According to B2GP-PLYP-D3(BJ)//ωB97X-D3(BJ), the reaction VF4(g) → VF3(g) + F(g) (remark: not checked against measurements; a structure keeps a stray imaginary mode) has a bond dissociation energy at 0 K of 4.64 eV.
At the B2GP-PLYP-D3(BJ)//ωB97X-D3(BJ) level, the gas-phase dissociation Hf(tBu)(OMe)3 → Hf(tBu)(OMe)2 + OCH3 (remark: not checked against measurements) shows a bond dissociation energy at 0 K of 5.47 eV.
According to PBE0-D3(BJ)//ωB97X-D3(BJ), the reaction BF2(NH2)(g) → BF(NH2)(g) + F(g) (remark: not checked against measurements) has a bond dissociation energy at 0 K of 7.10 eV.
At the ωB97M-V//ωB97X-D3(BJ) level, the gas-phase dissociation AlH(OH) → Al(OH) + H (remark: not checked against measurements) shows a bond dissociation energy at 0 K of 1.30 eV.
At the r²SCAN-D4//ωB97X-D3(BJ) level, the gas-phase dissociation La(vinyl)Cl2 → La(vinyl)Cl + Cl (remark: not checked against measurements) shows a bond dissociation energy at 0 K of 5.32 eV.
According to CCSD(T)//ωB97X-D3(BJ), the reaction AsHF(g) → AsH(g) + F(g) (remark: not checked against measurements) has a bond dissociation energy at 0 K of 4.18 eV.
At the B2GP-PLYP-D3(BJ)//ωB97X-D3(BJ) level, the gas-phase dissociation Ti(NH2)2(NMe2)2 → Ti(NH2)(NMe2)2 + NH2 (remark: not checked against measurements) shows a bond dissociation energy at 0 K of 3.91 eV.
According to PBE0-D3(BJ)//ωB97X-D3(BJ), the gas-phase dissociation Ru(acac)2(CO) → Ru(acac)2 + CO (acac: acetylacetonato) (remark: not checked against measurements) has a bond dissociation energy at 0 K of 1.86 eV.